[rev-vdW-DF2] monoclinic PtS2Cl2 in C2/m, No. 12 (remark: without LO-TO splitting): top zone-centre optical mode = 427 cm^-1
[PET-OMAD-S (machine-learned potential)] hexagonal tungsten titanium germanide WTiGe2 in P-6m2, No. 187 (remark: without LO-TO splitting): top zone-centre optical mode = 323 cm^-1
[HISS+SOC] orthorhombic Hg2Cd3S4Te in Imm2, No. 44, (100) biaxial strain, ε = +1.5%: theoretical min. direct gap = 0.794 eV, strain energy Es = 3.498 meV/atom, average in-plane stress (σxx + σyy)/2 (tensile > 0) = 1.394 GPa
[PET-OMAD-S (machine-learned potential)] rhombohedral PbBaSSe in R3m, No. 160: lowest ω_opt(Γ) (< 0 if imaginary) = 44.85 cm^-1
[r²SCAN+D3(BJ)] cubic magnesium mercury telluride Mg3HgTe4 in P-43m, No. 215: mean atomic volume = 33.5 Å³ per atom
[PBEsol] O3-MoLiO2, under 4 GPa: mean atomic volume = 8.6 Å³ per atom
[SevenNet-l3i5 (machine-learned potential)] monoclinic PbSnAu2Na2O4 in C2, No. 5, in the Ag2Au2SnPbO4 lattice (remark: without LO-TO splitting): top zone-centre optical mode = 556 cm^-1
[PET-OMat-S (machine-learned potential)] tetragonal intermetallic Lu3AgGa2 in P4/mmm, No. 123 (remark: doubtful: it relaxed to a cell whose proportions differ from the given one's by over 8%): G_VRH = 27.15 GPa, E_Hill = 71.88 GPa, C11 = 81.18 GPa, C12 = 56.46 GPa, C13 = 62.82 GPa, C33 = 87.99 GPa
[r²SCAN+D3(BJ)-ATM] Ra3Sr2CaSe3Te3 in Cm (remark: doubtful: it includes the strain energy of another functional's geometry): formation energy referenced to the R3m phases of RaSrSeTe and RaCaSeTe = 3.797 meV/atom
[HLE16] K2AlH5 in P4/mmm: mean high-frequency relative permittivity = 2.505, directionally averaged long-wavelength refractive index = 1.583, refractive index difference ne − no = 0.120
[PBEsol] monoclinic intermetallic Co4CuAgAl4 in Pm, No. 6: mean interatomic distance between silver and its 12 nearest neighbouring atoms = 2.695 Å, mean interatomic distance between copper and its 12 nearest neighbouring atoms = 2.652 Å
[r²SCAN] rhombohedral lithium calcium silver iodide LiCa2AgI6 in R3, No. 146 (remark: without LO-TO splitting): top zone-centre optical mode = 203 cm^-1
[PBEsol] tetragonal intermetallic Hf2WNi in P4/mmm, No. 123: ΘD (elastic) = 262.0 K
[LDA] tetragonal Sn2La4Ca2AsN in I4/mmm, No. 139: DOS within ~0.2 eV of EF = 0.645 states/eV per atom
[HSE06] trigonal potassium scandium sulfide KScS2 in P-3m1, No. 164: E_form = -1.91 eV atom⁻¹
[HSE06] orthorhombic intermetallic Sr2MgCdAl8 in Immm, No. 71: DOS within ~0.4 eV of EF = 0.399 states/eV per atom
[HSE06] cubic intermetallic Zn3PtSn8 in Pm-3m, No. 221: lowest ω_opt(Γ) (< 0 if imaginary) = 55.15 cm^-1
[HSE06] trigonal Zn5HgS4Se2 in P3m1, No. 156: theoretical E_gap = 1.94 eV
[SCAN+rVV10] rhombohedral intermetallic Sc2RuCo3 in R-3m, No. 166: E_form = -0.38 eV atom⁻¹
[MACE-MPA-0 (machine-learned potential)] cubic InSrBaAsO6 in F-43m, No. 216 (remark: without LO-TO splitting): top zone-centre optical mode = 706 cm^-1
[HSE06] Rb2HgBr3Cl in Cm: theoretical E_gap = 3.21 eV
[HSE06] tetragonal calcium bismuth oxide Ca4Bi2O in I4/mmm, No. 139: theoretical E_gap = 1.49 eV
[r²SCAN] monoclinic Ca3BaP4As4 in Cm, No. 8: B0 = 50 GPa
[HSE06] lithium niobate-type zinc metagermanate: theoretical min. direct gap = 3.683 eV
[PBEsol] Hf2Zr3MoN6 in P-62m (remark: without LO-TO splitting): top zone-centre optical mode = 654 cm^-1
[PBEsol] tetragonal GaB2N2P in I-4m2, No. 119: C13 = 135.6 GPa, C33 = 415.0 GPa, C44 = 196.9 GPa, isotropic Poisson ratio (VRH) = 0.194, empirically estimated Vickers hardness = 24.86 GPa, longitudinal wave speed cL in a polycrystal = 9.974 km/s
[r²SCAN] famatinite-type Cu3AsSe4, uniaxial [001] strain of +1.6%, laterally clamped (remark: without LO-TO splitting): top zone-centre optical mode = 221 cm^-1
[r²SCAN] trigonal sodium thallium silver telluride NaTlAg2Te2 in P-3m1, No. 164 (remark: doubtful): hole conductivity effective mass (directional harmonic mean) = 0.603 m_e
[HSE06] rhombohedral Ga3Cs3Sb2AsH3 in R3, No. 146: ρ_calc = 4.722 g/cc, mean nearest-neighbour (NN) spacing = 2.178 Å, lattice parameter a = 7.515 Å, c = 20.05 Å, mean interatomic distance between antimony and its 3 nearest neighbouring atoms = 2.712 Å, mean interatomic distance between arsenic and its 3 nearest neighbouring atoms = 2.508 Å
[PBEsol] cubic intermetallic MoZn3 in Pm-3m, No. 221: mean atomic volume = 13.8 Å³ per atom
[r²SCAN] HfZrGe2O8 in I-4m2, +3% biaxial strain in the (100) plane, other dimensions held: lowest ω_opt(Γ) (< 0 if imaginary) = 122.5 cm^-1, mean high-frequency relative permittivity = 4.166, directionally averaged long-wavelength refractive index = 2.041
[r²SCAN+rVV10] trigonal ZnGeTe2 in P3m1, No. 156: mean atomic volume = 28.1 Å³ per atom